formula  case  functional  Ni-C distance in the transition state (breaking bond) [Å]  magnitude of the transition state's imaginary frequency (rigid slab) [cm-1]  net Bader charge on the adsorbate in the transition state [e]  zero-point correction to the forward barrier [eV]
the reaction NiCp(NO)* → Ni(NO)* + (Cp)* on Si-terminated NiSi2(111) precovered with 2.6 N(CH3)2 per nm²  1.15 nm² cell  rev-vdW-DF2  2.15  63  -1.29  -0.02